First-principles data

reaction Mo((CH3)3CN)2(N(CH3)2)2* → Mo(CH3C(CH2)(CH3)N)((CH3)3CN)(N(CH3)2)2* + H* on Mo(110) precovered with 2.3 (CH3)3CN per nm², 1.75 nm² cell | optB88-vdW//rev-vdW-DF2 (remark: the same calculation in rev-vdW-DF2 missed its lab check on clean surfaces' barriers) | forward activation barrier from the adsorbed reactant: 0.87 eV
regular Si–Si bond with a single additional O atom, near the SiO2/unstrained Si0.25Ge0.75(001) interface, 0.7 Å into the Si0.25Ge0.75 from interface 2 | HISS (remark: one site in one model; not checked against measurements) | passivation energy ΔE_pass w.r.t. molecular O2 at EF − E_VBM = Eg/2 in Si0.25Ge0.75 (< 0 if exothermic): -4.47 eV | passivation reaction energy (negative if exothermic) from H2O, releasing H2 (Fermi level at mid-gap of Si0.25Ge0.75): -1.71 eV
dangling bond on twofold Si-coordinated N with F added near the Si3N4/Si(001) interface, 1.4 Å into the amorphous Si3N4 from interface 2 | HSE (remark: one site in one model; the site was built around H, so may be tight; a lower structure may be missing; not checked against measurements) | F binding energy at fixed charge state q = 0 (free-atom reference, positive = bound): 2.54 eV | BE relative to gas-phase atomic F (EF − EV = 0 in Si, positive = favorable binding): 2.22 eV | F detachment energy to a free atom (electron chemical potential at Si midgap, positive if bound): 1.66 eV | BE relative to gas-phase atomic F (EC − EF = 0 in Si, positive = favorable binding): 1.10 eV
reaction Ir(MeCp)(cod)(g) + 51/10 N2H4(g) → Ir(s) + 51/5 HCN(g) + 7 H2(g) + 19/5 CH4(g), cod: 1,5-cyclooctadiene | rev-vdW-DF2 (remark: this method missed its lab check, putting depositions too far uphill) | ΔEel for the reaction: 8.29 eV | Gibbs reaction energy at 200 °C, all gases at 1 bar each: -4.91 eV | Gibbs reaction energy at 300 °C, all gases at 1 bar each: -7.12 eV | Gibbs reaction energy at 400 °C, all gases at 1 bar each: -9.35 eV
amorphous InGaZnO4, O atom (neighbours Ga at 1.81 Å (which has 3 O), Zn at 1.95 Å (4 O), In at 2.08 Å (6 O); 3.07 Å from the defect) at an O vacancy holding one H (charge 0; as H on metal; the missing O was bonded to 2 Ga and 1 Zn; nearest metals Ga at 1.7 Å, Ga at 1.8 Å, Zn at 2.0 Å, Zn at 3.8 Å and In at 3.8 Å) | HSE06 on r²SCAN geometries (remark: a learned potential made the glass; it may ionize in a larger cell; this form is never the stable one in HSE06) | s-like net spin within the atom's PAW radius: 0.003 electrons | α minus β p-electron population in the atom's PAW sphere: 0.036 electrons
Ni3Al (Pm-3m), L12 structure, in shear on (111) along [1-10], other stresses relaxed | GGA-PBEsol | strain along the plane normal under 17.5% shear: 0.3 % | strain along the plane normal under 19.2% shear: 0.3 % | strain along the plane normal under 21% shear: 0.3 %
aqueous Ge-O scission with H3PO4 as the etching species (GeCl(OH)2-OGeH3 cluster for GeO2), 3 further explicit waters, etchant at 1 mol/L, associative path | PBE0-D3(BJ)/SMD//B3LYP-D4 (remark: this method missed its lab check; the change with temperature is unreliable) | log10 of the per-bond transition state theory rate in s⁻¹ at 80 °C in 1 M etchant: 7.4 | log10 of the per-bond transition state theory rate in s⁻¹ at 160 °C in 1 M etchant: 6.3
bare cubic TaN(100), distorted, surface Ta atom (bonded to 5 N, and to 2 F and W of the adsorbate; level with the adsorbate-free surface's top heavy atom) beside intact adsorbed WF6, coverage 0.65 per nm² | PBEsol ΔSCF on r²SCAN+rVV10 geometries (remark: its lab check passed, but had no case like this; the thin slab distorts; the surface is metastable, as it has a lower form; a lower magnetic state wasn't used; the slab is probably too thin, so it may be 0.4 eV off; its calibration, in a metal, may not carry over; a bond of the surface opens) | binding energy of the Ta 4f7/2 photoemission line (zero at the Fermi level, calibrated using one measured line): 23.89 eV